Task: estimate the DFT (PBEsol) result for Cu2YLaSb4 [P4mm].
Answer: DOS near E_F (about ±0.4 eV) 0.286 states/eV per atom

Q: What does optB88-vdW give for the (110) surface plane of Ti2CN [P4/mmm] (6.4 Å slab) (remark: doubtful: it includes the strain energy of another functional's geometry)?
A: The surface energy γ is 1.7 J m⁻².